regular bond between two silicon atoms near the Si(001)/Si4O5N2 interface (1.0 Å into the Si from interface 1, at a site bonded to 1 O + 3 Si, Fermi level at the VBM of Si) was studied in r²SCAN (remark: one site in one model; not checked against measurements), where its formation energy from the neutral site as built (charge +2) equals 1.62 eV and its formation energy from the neutral site as built (charge 0) equals 0.00 eV.

Within r²SCAN, a regular C-C bond near the interface of SiO2 on the polar faces of 4H-SiC (model 4) (1.1 Å into the 4H-SiC from interface 1, the Si face, (0001), of 4H-SiC against SiO2, at a site bonded to 1 C + 3 Si, Fermi level at the VBM of 4H-SiC) (remark: one site in one model; the defect moves or rebonds away from this site; not checked against measurements) is found to have a formation energy from the neutral site as built (charge +2) of 0.62 eV and a formation energy from the neutral site as built (charge +1) of 1.29 eV.